According to transition-state theory on HSE06-D3(BJ)//r²SCAN+rVV10, the reaction [C4H10O2Si]H* + MoO2Cl2 → [C4H10O2Si]MoO2Cl* + HCl at a full inhibitor layer of butyltrihydroxysilane (bound by Si(nBu)(OH)3 + H* → SiC4H11O2* + H2O; 2.8 per nm²) on amorphous SiO₂ with 4.1 OH per 100 Å² of surface (1.45 nm² supercell, gas pressure 10 Pa) (remark: not checked against measurements; one patch of a glass that a learned potential made; the slab has a lower form; with estimated vibrations) has an Arrhenius activation energy referenced to the adsorbed state at 400 °C of 0.78 eV, a log10 of the rate constant from the adsorbed state in s⁻¹ at 400 °C of 7.4, a common logarithm of the rate coefficient for the reverse process (per second) at 400 °C of 11.5 and a decadic logarithm of the reaction probability per incident molecule at 400 °C of -3.4.